Simulation summary

| Formula | Space group | Case | Theory | Remark | Result |
|---|---|---|---|---|---|
| ordered Mg0.25Hg0.75Te | R3m, no. 160 | - | HSEsol | - | calculated band gap 0.29 eV |
| calcium silver sulfide (CaAg2S2) | P-3m1, no. 164 | (11-20) surface, d_slab = 8.3 Å | LDA+SOC | - | ionization potential 4.82 eV |
| scandium zinc chromium oxide (ScZnCrO4) | Imma, no. 74 | - | r2SCAN+rVV10 | - | largest spin moment on one atom 2.535 μB |
| barium calcium zinc germanide (BaCaZn2Ge2) | P-3m1, no. 164 | - | SOGGA | doubtful: it includes the strain energy of another functional's geometry | formation energy -0.52 eV/atom |
| sodium gold selenide (NaAuSe2) | P21/c, no. 14 | (010) surface, d_slab = 12.5 Å | GGA-PBEsol | doubtful: the gap is so narrow that the bands may be crossed or inverted | calculated smallest direct gap 0.153 eV |
| rubidium palladium mercury chloride (Rb2PdHg2Cl8) | C2/m, no. 12 | F-on-Cl substitution (F_Cl) (1-fold site), 1 out of 16 | SG4 | doubtful: it includes the strain energy of another functional's geometry | substitution energy -1.09 eV |
| C54 TiGe2 | Fddd, no. 70 | (001) surface, d_slab = 8.7 Å | GGA-PBEsol | - | surface energy 1.77 J/m2 |
| Mn2AuC | R-3m | (11-20) surface, 7.2 Å film | HSE03 | - | calculated band gap 0.00 eV |
| intermetallic CaCu4Al7Pb | P1, no. 1 | two solute atoms far from each other | r2SCAN+rVV10+SOC | doubtful: it includes the strain energy of another functional's geometry | interaction energy of the pair (negative for attraction) 0.147 eV |
| yttrium manganese silicide (YMn4Si2) | Cmmm, no. 65 | (110) surface, d_slab = 14.7 Å | HISS | - | density of states within about 0.2 eV of the Fermi level 0.315 states/eV per atom |
| Ta4Ni5Sn5 | I-4 | - | DD-RSH-CAM | - | calculated widest gap near the Fermi level 0.254 eV; calculated gap between filled and empty levels 0.254 eV |
| tantalum palladium sulfide (Ta2PdS6) | C2/m, no. 12 | Se-on-S substitution (Se_S) (site 2 of 3), 1 out of 18 | HSE06+D3(BJ) | doubtful: the average over energy may be far from the value at the Fermi level itself, and can even change the other way | density of states within about 0.4 eV of the Fermi level 0.045 states/eV per atom |
| Ti2NSb | P63/mmc, no. 194 | - | r²SCAN | - | formation energy -1.16 eV/atom |
| strontium indium aluminum telluride (SrInAlTe4) | P4/nbm, no. 125 | - | GGA-PBEsol | - | volume 33.9 Å³/atom |
| intermetallic HfNiAuAl | P-3m1, no. 164 | - | r²SCAN | - | density of states within about 0.4 eV of the Fermi level 0.414 states/eV per atom |
| lead manganese bromide (PbMn2Br6) | C2/m, no. 12 | - | r2SCAN+D3(BJ) | - | electron effective mass 1.70 m_e |
| intermetallic MoNi2 | - | film, in (001) orientation,, ~8 Å thick ({0001} of the parent hexagonal lattice) | GAM | - | density of states within about 0.2 eV of the Fermi level 0.967 states/eV per atom |
| magnesium iridium antimonide (Mg2Ir3Sb) | P-3m1, no. 164 | (10-10) surface, d_slab = 15.3 Å | r2SCAN+SOC | - | work function 4.13 eV |
| strontium ruthenium platinum germanide (Sr2RuPt3Ge4) | P-4m2, no. 115 | neutral vacant Pt site (Vac_Pt) (5-fold site), relative to the pure elements, supercell of 30 atoms | HSE | doubtful: it includes the strain energy of another functional's geometry | formation energy 2.18 eV |
| ordered W0.5Mo0.5Se2 | P-6m2, no. 187 | neutral F interstitial (F_i), 24-atom host supercell | MS1 | - | calculated gap between filled and empty levels 0.000 eV |
| intermetallic LaNiCu2 | P63/mmc, no. 194 | Y-on-La substitution (Y_La), with 12.5% yttrium | r²SCAN | - | density of states within about 0.4 eV of the Fermi level 0.681 states/eV per atom |
| orthorhombic LaGaO3 | Pnma, no. 62 | Ge-on-O substitution (Ge_O) (site 1 of 2), 1 out of 24 | r²SCAN | - | substitution energy 9.56 eV |
| rubidium calcium zinc selenide (Rb2CaZn2Se4) | C2/m, no. 12 | (010) surface, d_slab = 8.2 Å | GGA-PBEsol | - | surface energy 0.52 J/m2 |
| Mg2LaAs2 | P-3m1 | Sr substituting for La, 1 in 9 | r²SCAN | - | lattice constant a 4.380 Å; lattice constant c 7.286 Å; mean distance from the doped site to its 6 nearest neighbours 3.177 Å; change in volume per atom 0.405 % |
| Ca2La2Ir8As5P3 | Imm2, no. 44 | - | PET-OMat-S (machine-learned potential) | doubtful: the cell and its end members may not have kept one structure | energy of mixing from CaLaIr4P4 and CaLaIr4As4 in the P4/mmm structure -5.898 meV/atom |
| ilmenite-type NiTiO3 | - | - | AM05 | not the ground state | calculated widest gap near the Fermi level 0.577 eV; calculated gap between filled and empty levels 0.577 eV |
| Ag2PO4 | Fddd, no. 70 | (001) surface, d_slab = 14.8 Å | HSEsol | - | work function 8.03 eV |
| intermetallic Ti2WAl | Fm-3m, no. 225 | neutral antisite W on the Al sublattice (W_Al), 32-atom host supercell | TM | doubtful: the average over energy may be far from the value at the Fermi level itself, and can even change the other way | density of states within about 0.4 eV of the Fermi level 0.832 states/eV per atom |
| cadmium zinc selenide (Cd2ZnSe3) | Cmc21, no. 36 | (110) surface, d_slab = 8.2 Å | PBEsol+D3 | - | electron affinity 4.19 eV |
| barium silver oxide (Ba2AgO4) | I4/mmm, no. 139 | - | DFT-LDA | doubtful: it includes the strain energy of another functional's geometry | formation energy -2.03 eV/atom |
| copper iridium sulfide (CuIrS2) | C2/m, no. 12 | (100) surface, d_slab = 17.5 Å | HSE | - | mean distance to the nearest neighbour 2.293 Å; distance between the film's outermost nuclei 16.76 Å; shortest distance between two atoms 2.198 Å |
| intermetallic SrMg2Bi2 | C2/m, no. 12 | (110) surface, d_slab = 9.0 Å | PBEsol+D3(BJ) | doubtful: it includes the strain energy of another functional's geometry | surface energy 0.73 J/m2 |